First-principles data

With r2SCAN meta-GGA, we obtain for La2MgNi2Al3 (Cm) a computed band-gap energy of 0.00 eV.

Calculations on C8H15F3N4O4 (P21) with HSE06 hybrid DFT yield a computed band-gap energy of 6.57 eV.